{"formula": "YPaO4", "sg": "I41/amd, No. 141", "xc": "MACE-MPA-0+D3(BJ) (machine-learned potential)", "incompressibility [GPa]": 204}
{"formula": "Pb2MgS2Se", "sg": "P3m1", "xc": "PET-MAD-S 1.6 (machine-learned potential)", "elastic modulus C44 [GPa]": 39.36}
{"formula": "In5Cl9", "sg": "R-3c, No. 167", "case": "at 6 GPa", "xc": "PBEsol", "hole eff. mass (directional harmonic avg.) [m₀]": 1.335}
{"formula": "SrTi2GeO6", "sg": "P4/mmm, No. 123", "case": "at 2 GPa", "xc": "PBEsol", "atomic volume [Å³/atom]": 11.4}
{"formula": "Ba2InNbO6", "sg": "P4/mmm, No. 123", "xc": "SevenNet-l3i5 (machine-learned potential)", "atomic volume [Å³/atom]": 15.0}
{"formula": "Ca3Sr", "sg": "P63/mmc", "xc": "PBEsol", "mass per unit volume [g/cm3]": 1.984, "average distance from each atom to its closest neighbor [Å]": 3.889, "cell length a [Å]": 7.853, "length of lattice vector c [Å]": 6.517, "average distance from the Ca site to its 12 nearest neighbors [Å]": 3.945}
{"formula": "Al3As2PO12", "sg": "C2, No. 5", "case": "uniaxially strained by -1.6% along [001]", "xc": "PBE", "electron band mass [m₀]": 0.64}
{"formula": "CuI", "sg": "P3m1, No. 156", "case": "under biaxial strain of -2% in the (0001) plane", "xc": "PBE+D3(BJ)", "calculated minimum direct band gap [eV]": 1.493, "experimental value": "unstrained CuI (sphalerite, F-43m): band gap 2.95 eV (298 K, direct)"}